{"formula": "Zr2SO3", "sg": "Pmn2_1", "xc": "SevenNet-l3i5 (machine-learned potential)", "remark": "doubtful: the cell and its end members may not have kept one structure", "ΔE_mix vs. Pnma ZrO2 and Pnma ZrS2 [meV atom⁻¹]": 140.7}